Cu (111), bare, reaction Ta(NMe2)5 → Ta(NMe2)4* + NMe2* (Ta(NMe2)5 = pentakis(dimethylamido)tantalum) at a full inhibitor layer of butanethiol (bound by BuSH → C4H9S* + ½ H2; 6.1 per nm²), less one molecule per cell,, 1.48 nm² supercell by r2SCAN+rVV10 (remark: a surface atom is drawn up, over an unknown barrier; an unconfirmed saddle) => Bader charge on the reacting Cu atom in the transition state 0.51 e, Bader charge on the reacting Ta atom in the transition state 2.30 e, Bader charge on the reacting N atom in the transition state -1.14 e